Computed values

1. amorphous SrTiO3, reaction Ti-O + HF → Ti-F + H-O of one molecule with one Ti-O bond, at one 1.84 Å bond picked for a low product, with the attacked Ti bonded to 5 O, and the leaving O to 1 Ti and 4 Sr at angles of 89°, 95°, 105° and 159° to the bond, in the product: r2SCAN+rVV10 (remark: a learned potential made the glass; other bonds change too; the molecule falls apart with no barrier; the attacked bond doesn't fully break) QTAIM charge of the attacked Ti center 2.29 e, leaving O Bader charge -1.38 e, QTAIM charge of the molecule's F atom -0.84 e, QTAIM charge of the transferred H atom 0.59 e